compound	system	functional	remark	result
an adlayer of Al(CH3) on Ru(10-15)	1.35 nm² cell	rev-vdW-DF2	not checked against measurements; at best metastable in rev-vdW-DF2	integral formation energy per adsorbate at 7.4 nm⁻², Al(s)/CH₄(g)/H₂(g) references -1.36 eV; integral formation energy per adsorbate at 10.3 nm⁻², Al(s)/CH₄(g)/H₂(g) references -1.07 eV
an adlayer of SiCl on Si-terminated C49-TiSi2(021) (axes a < c < b)	1.36 nm² cell	optB88-vdW//rev-vdW-DF2	not checked against measurements	adsorbate formation energy, averaged over all adsorbates at 0.7/nm², with respect to SiH₄(g), HCl(g) and H₂(g) -1.42 eV; adsorbate formation energy, averaged over all adsorbates at 3.7/nm², with respect to SiH₄(g), HCl(g) and H₂(g) -1.27 eV; adsorbate formation energy, averaged over all adsorbates at 7.4/nm², with respect to SiH₄(g), HCl(g) and H₂(g) -1.25 eV; adsorbate formation energy, averaged over all adsorbates at 8.8/nm², with respect to SiH₄(g), HCl(g) and H₂(g) -1.06 eV; adsorbate formation energy, averaged over all adsorbates at 11.1/nm², with respect to SiH₄(g), HCl(g) and H₂(g) -0.90 eV
atomic Cl adlayer on Rh(111)	1.01 nm² surface supercell	r2SCAN+rVV10//rev-vdW-DF2	the slab's lower magnetic state isn't used	adlayer formation energy per adsorbate at 8.9/nm², with gas-phase Cl₂ as the reference state -2.01 eV; adlayer formation energy per adsorbate at 10.9/nm², with gas-phase Cl₂ as the reference state -1.71 eV; adlayer formation energy per adsorbate at 11.9/nm², with gas-phase Cl₂ as the reference state -1.61 eV
(CH₃)₃CN adsorbed on Si-terminated tetragonal MoSi₂(112)	1.65 nm² surface supercell	r2SCAN+rVV10//rev-vdW-DF2	not checked against measurements	adsorbate formation energy, averaged over all adsorbates at 0.6/nm², with respect to CH₄(g), NH₃(g) and H₂(g) 2.05 eV; adsorbate formation energy, averaged over all adsorbates at 1.2/nm², with respect to CH₄(g), NH₃(g) and H₂(g) 2.08 eV; adsorbate formation energy, averaged over all adsorbates at 1.8/nm², with respect to CH₄(g), NH₃(g) and H₂(g) 2.12 eV; adsorbate formation energy, averaged over all adsorbates at 2.4/nm², with respect to CH₄(g), NH₃(g) and H₂(g) 2.14 eV; adsorbate formation energy, averaged over all adsorbates at 3.0/nm², with respect to CH₄(g), NH₃(g) and H₂(g) 2.36 eV; adsorbate formation energy, averaged over all adsorbates at 3.6/nm², with respect to CH₄(g), NH₃(g) and H₂(g) 2.57 eV
CH₃O adlayer on the Mo(321) surface	1.11 nm² surface supercell	rev-vdW-DF2	a forced packing, past saturation	adsorbate formation energy, averaged over all adsorbates at 12.6/nm², with respect to CH₄(g), H₂O(g) and H₂(g) 0.27 eV